{"compound": "gas-phase reaction RuHF4 → RuF3 + HF", "method": "ωB97M-V//PBE0-D3(BJ)", "remark": "not checked against measurements; a lower saddle may have been missed", "single-step barrier height in enthalpy at 298 K [kJ mol⁻¹]": 59.8, "GTS − G_reactants at 298 K and 1 bar, single step [kJ mol⁻¹]": 56, "GTS − G_reactants at 500 K and 1 bar, single step [kJ mol⁻¹]": 54, "GTS − G_reactants at 700 K and 1 bar, single step [kJ mol⁻¹]": 52}
{"compound": "gas-phase reaction AlCl2(NHtBu) → AlCl2(NH2) + Me2C=CH2", "method": "ωB97M-V//PBE0-D3(BJ)", "remark": "not checked against measurements", "single-step barrier height in enthalpy at 298 K [kJ mol⁻¹]": 302.0, "GTS − G_reactants at 298 K and 1 bar, single step [kJ mol⁻¹]": 297, "GTS − G_reactants at 500 K and 1 bar, single step [kJ mol⁻¹]": 294, "GTS − G_reactants at 700 K and 1 bar, single step [kJ mol⁻¹]": 290}